DFT results

At the MACE-MPA-0 (machine-learned potential) level, Au1 Mn2 O4 Ti1 (space group Pmmm, no. 47) shows a lowest q = 0 optical phonon frequency ν_opt (minus sign if imaginary) of -137.1 cm^-1.
At the PBE level, Nb1 V1 W2 (space group P2/m, no. 10) shows a lowest q = 0 optical phonon frequency ν_opt (minus sign if imaginary) of 138.6 cm^-1.
According to PBEsol, Al2 Mo1 (space group I4/mmm, no. 139) has a lowest q = 0 optical phonon frequency ν_opt (minus sign if imaginary) of 246.8 cm^-1.
According to PET-MAD-S 1.6 (machine-learned potential), Al1 Ga2 P2 Sb1 (space group Imm2, no. 44) has a lowest q = 0 optical phonon frequency ν_opt (minus sign if imaginary) of 73.77 cm^-1.
At the r2SCAN level, Ag5 Cl2 P1 S4 (space group Amm2, no. 38) (+3.38% shear, axes [001] and [100]) shows a lowest q = 0 optical phonon frequency ν_opt (minus sign if imaginary) of 23.69 cm^-1, a mean clamped-ion dielectric constant of 5.711 and an orientationally averaged refractive index in the long-wavelength limit of 2.390.
At the PBEsol level, Y2O2Se (space group P-3m1) (on the lattice of La2O2Se) shows a lowest q = 0 optical phonon frequency ν_opt (minus sign if imaginary) of 88.21 cm^-1 and a mean clamped-ion dielectric constant of 5.541.
At the PET-OMAD-S (machine-learned potential) level, F2 O4 W1 Zr1 (space group Pmmm, no. 47) shows a lowest q = 0 optical phonon frequency ν_opt (minus sign if imaginary) of -208.6 cm^-1.
According to PBEsol, Fe1 Ru1 S4 (space group P2/m, no. 10) (+1.5% (010) biaxial strain, out-of-plane dimension fixed) has a lowest q = 0 optical phonon frequency ν_opt (minus sign if imaginary) of 177.7 cm^-1.
At the PBE+D3 level, Cd4 Hg2 S1 Se5 (space group P3m1, no. 156) shows a lowest q = 0 optical phonon frequency ν_opt (minus sign if imaginary) of 12.63 cm^-1.
According to MACE-MPA-0 (machine-learned potential), Al2 O6 Pb1 Sn1 (space group I-42m, no. 121) has a lowest q = 0 optical phonon frequency ν_opt (minus sign if imaginary) of -239.9 cm^-1.
At the MACE-MPA-0 (machine-learned potential) level, Ba1 Br2 Fe2 P2 (space group C2/m, no. 12) shows a lowest q = 0 optical phonon frequency ν_opt (minus sign if imaginary) of 58.50 cm^-1.
At the r2SCAN level, Heusler MnNi2Ge (space group Fm-3m, no. 225) shows a lowest q = 0 optical phonon frequency ν_opt (minus sign if imaginary) of 147.9 cm^-1.
At the MACE-MPA-0 (machine-learned potential) level, ordered In0.5Ga0.5As (space group P3m1, no. 156) shows a lowest q = 0 optical phonon frequency ν_opt (minus sign if imaginary) of 51.19 cm^-1.
According to PBE, D022 TiAl3 (space group I4/mmm) has a lowest q = 0 optical phonon frequency ν_opt (minus sign if imaginary) of 195.2 cm^-1.
At the LDA level, LiAlPtSn (space group F-43m) shows a lowest q = 0 optical phonon frequency ν_opt (minus sign if imaginary) of 124.7 cm^-1.
At the PET-MAD-S 1.6 (machine-learned potential) level, ordered Hg0.5Zn0.5Te (space group R3m, no. 160) (+2.4% (0001) biaxial strain, out-of-plane dimension fixed) shows a lowest q = 0 optical phonon frequency ν_opt (minus sign if imaginary) of 30.23 cm^-1.
According to PBE, rhombohedral Sb (space group R-3m) (-1.5% biaxial strain in the (0001) plane, other dimensions held) has a lowest q = 0 optical phonon frequency ν_opt (minus sign if imaginary) of 116.0 cm^-1.
According to PET-MAD-S 1.6+D3(BJ) (machine-learned potential), As1 P1 Ru1 (space group Pmn21, no. 31) has a lowest q = 0 optical phonon frequency ν_opt (minus sign if imaginary) of 128.2 cm^-1.
At the PBE level, Pb2AlNbO6 (space group P4/mmm) (-1% biaxial strain in the (001) plane) shows a lowest q = 0 optical phonon frequency ν_opt (minus sign if imaginary) of -98.50 cm^-1.
According to PBE, As1 In3 P2 (space group I-4m2, no. 119) has a lowest q = 0 optical phonon frequency ν_opt (minus sign if imaginary) of 53.07 cm^-1.
According to MACE-MPA-0+D3(BJ) (machine-learned potential), Bi1 Li2 Nb1 O6 (space group R-3, no. 148) has a lowest q = 0 optical phonon frequency ν_opt (minus sign if imaginary) of 119.2 cm^-1.
According to PBE, As2 B1 Ga1 (space group P-4m2, no. 115) has a lowest q = 0 optical phonon frequency ν_opt (minus sign if imaginary) of 110.6 cm^-1.
According to PET-OMAD-S (machine-learned potential), Si5 Sn1 (space group P3m1, no. 156) (+2.4% (0001) biaxial strain, out-of-plane dimension fixed) has a lowest q = 0 optical phonon frequency ν_opt (minus sign if imaginary) of 61.54 cm^-1.
At the optB88-vdW level, IrO2 (space group P42/mnm) (-3% uniaxial strain along [110]) shows a lowest q = 0 optical phonon frequency ν_opt (minus sign if imaginary) of 141.8 cm^-1.